Computed values

At the GGA-PBEsol level, P on Mo's site at the 1/2⟨111⟩ edge dislocation in cubic molybdenum (#229) (Burgers vector 1/2⟨111⟩, line along ⟨112⟩, glide plane (110), one defect per 7.7 Å of line) (remark: the same calculation in r2SCAN missed its lab check in other metals) shows a defect–dislocation binding energy, positive for attraction of 1.60 eV.
At the RPBE//rev-vdW-DF2 level, CH3C(C)CCH3 adsorbed on Ru/Si-terminated CsCl-type RuSi(110) (remark: the same calculation in rev-vdW-DF2 missed its lab check) shows a formation energy ΔEf with respect to gaseous CH4 and H2 of 6.45 eV.
According to GGA-PBEsol, [1-210]-tilt (10-12) symmetric grain boundary in hexagonal close-packed titanium (remark: not checked against measurements) has a W_sep (work of separation) of 4.10 J/m^2.
At the HSE06 ΔSCF on r²SCAN+rVV10 geometries level, a C atom (in C10H30N5Ta; bonded to 3 H and N; one of 10 alike) of reacted Ta(NMe2)5 (split into C8H24N4Ta (on Ga and O) and C2H6N (on Ga)) on clean amorphous InGaZnO4 (coverage 0.86 per nm²) (remark: not checked against measurements; one small patch, and a learned potential made the glass; other products may be lower) shows a core-level C 1s binding-energy shift (relative to C bonded to 3 H and N in gaseous Ta(NMe2)5) of 0.63 eV.
According to r²SCAN+rVV10, polar orthorhombic (Pca21) HfO2 with Al on 3.12% of the cation sites and F on 1.56% of the anion sites (stress-free, one quasi-random Hf31AlO63F cell) has a crystal volume per cation-sublattice site of 33.03 Å³ and an average anion off-centring along the polar direction, relative to the fluorite sites of 0.271 Å.
At the HSE level, an O_3≡Si• defect near the interface of SiO2 on the polar faces of 4H-SiC (4.6 Å into the amorphous SiO2 from interface 1, the Si face, (0001), of 4H-SiC against SiO2, total charge 0, reaction: Si• + H2O → Si-OH + H) (remark: one path at one site in one model; a higher saddle may be missing; not checked against measurements) shows a barrier for the forward reaction of 0.66 eV and a reverse barrier of 1.11 eV.
According to LDA, layered hexagonal GaN alloyed with Zn and Nb (25% and 12.5% of the cation sublattice, respectively), flat layers imposed (stress-free, one quasi-random Ga30Zn12Nb6N48 cell) (remark: the same calculation in HSE06 missed its lab check) has a calculated Eg (counting any defect levels) of 1.03 eV.
According to HSE, a Ga dangling bond (backed by three N) with added H near the interface of SiO2 on the polar faces of Al0.25Ga0.75N (0.5 Å into the Al0.25Ga0.75N from interface 1, the metal face, (0001), of Al0.25Ga0.75N against SiO2) (remark: one site in one model; a lower structure may be missing; a nearby site is lower; a lower state of another sort isn't counted; not checked against measurements) has a binding energy with respect to atomic H (positive = exothermic binding), q = +1 → +1 of 1.03 eV.
According to rev-vdW-DF2, C2H2* → 2 CH* on W(110) has a breaking C–C bond length in the transition state of 1.97 Å, a magnitude of the imaginary frequency at the transition state in the rigid-slab approximation of 466 cm^-1, a net Bader charge of the adsorbate at the transition state of -1.55 e and a ZPE correction to Ea,fwd of -0.08 eV.
According to r²SCAN, substitutional H at the O site in an amorphous HfO2 stack between W(110) electrodes with 6.2 extra O/nm² (1.3 Å from the electrode's outer plane at interface 1, at a site bonded to 1 Hf + 2 W, 8.8×10¹³ per cm²) (remark: one site in one model) has a Bader charge transfer from defect to electrode, in electrons gained by the electrode of 0.54, a nearest-neighbor distance of the H atom, to W of 1.89 Å and an atoms-in-molecules (AIM) net charge on the hydrogen atom of -0.55 e.
At the CCSD(T)//ωB97X-D3(BJ) level, the gas-phase dissociative ionization e⁻ + C2Cl4 → CCl2CCl⁺ + Cl + 2 e⁻ (parent molecule: tetrachloroethylene) shows a thermochemical threshold at 0 K of 12.62 eV.
At the PBEsol on HSE06 geometries level, the aluminum–vacancy complex (Al_Si–V_C) in 4H-carborundum (4H polytype, charge -2, spin 1/2, on the hexagonal site of Si and the quasi-cubic site of C, about Cs symmetry, nucleus: C with 4 Si at 1.89 to 1.90 Å, 4.82 Å from the atom with the most spin, mean of 2 alike) shows an A_iso(¹³C) of 3.67 MHz, an axial component b of the carbon-13 hyperfine tensor (A∥ = a + 2b) of 0.34 MHz and a N↑ − N↓ in the atom's Voronoi cell of 0.004 electrons.
At the HSE06 + Boltzmann transport with a constant mean free path level, orthorhombic Pd5Ba2Ge4 (#64) (r2SCAN structure, axes c < a < b) (remark: the same calculation in r2SCAN missed its lab check; so anisotropic that a polycrystal's value can lie far from the mean) shows an ordinary Hall effect (OHE) coefficient in a weak a-axis magnetic field at 295 K (negative for electrons) of -0.252 ×10⁻¹⁰ m³/C, an ordinary Hall coefficient R0 at 295 K in a weak field parallel to b (negative for electron-like carriers) of 5.50 ×10⁻¹⁰ m³/C, a low-field ordinary Hall coefficient RH at 295 K for B ∥ c of 2.64 ×10⁻¹⁰ m³/C and an ordinary ⟨RH⟩ (295 K, B → 0, orientation average) of 2.63 ×10⁻¹⁰ m³/C.
According to r²SCAN+rVV10, P42/nmc tetragonal ZrO2, Sr on 3.12% of cation sites, compensating O vacancies on 1.56% of O sites (clamped to the polar phase's (111) plane at 0% biaxial strain, in its own lowest orientation, one quasi-random Zr31SrO63 cell) has a Q_Bader(Sr), mean of 1.59 e, a Q_Bader(Zr), mean of 2.69 e and a Q_Bader(O), mean of -1.35 e.
According to ωB97M-V//r²SCAN+rVV10, the reaction Hf(NEtMe)4 → HfC12H32N4(H)* (in which the surface's O-H bond parts, with what it took from the surface in brackets; Hf(NEtMe)4 = tetrakis(ethylmethylamido)hafnium) at a full inhibitor layer of trimethoxy(propyl)silane (bound by Si(nPr)(OMe)3 + H* → SiC5H13O2* + CH4O; 2.5 per nm²), less one molecule per cell, on a-HfO2 slab with 6.7 surface OH per nm² (1.19 nm² cell) (remark: not checked against measurements; one patch of a glass that a learned potential made) has a transition-state energy referenced to the reactants at infinite separation of -0.76 eV, an inhibitor-induced shift in transition-state energy (inhibited minus uninhibited surface, each at its best site) of 0.89 eV and a reaction energy to the adsorbed products, relative to the separated reactants of -1.06 eV.
At the r²SCAN level, phosphorus incorporated on the oxygen sublattice in α-quartz silicon(IV) oxide (#154) (net spin 1 μB at charge +2 and 2 μB at charge +1, in a metastable form at charge +1) (remark: it has rearranged away from the named sites) shows a total mass-weighted distortion ΔQ (+2/+1) of 8.44 amu^½ Å and a largest single-atom relaxation between charge states +2 and +1 of 0.74 Å.